Calculated properties

rev-vdW-DF2 run on reaction Ru(C6H6)(chd)* → Ru(cyclo[CH2CHCHCHCHCH])(C6H6)* + H* on Ru(10-15), chd: 1,3-cyclohexadiene (remark: DFT didn't follow the whole path) finished: C-H distance in the transition state (breaking bond) = 1.10 Å, magnitude of the transition state's imaginary frequency (rigid slab) = 106 cm-1, net Bader charge on the adsorbate in the transition state = -0.73 e, zero-point correction to the forward barrier = -0.07 eV
rev-vdW-DF2 run on the reaction Rh(acac)* → Rh(CH3C(O)CHC(CH2)O)* + H* on Rh(111), acac: acetylacetonate finished: C-H distance in the transition state (breaking bond) = 1.40 Å, magnitude of the transition state's imaginary frequency (rigid slab) = 711 cm-1, net Bader charge on the adsorbate in the transition state = 0.00 e, zero-point correction to the forward barrier = -0.15 eV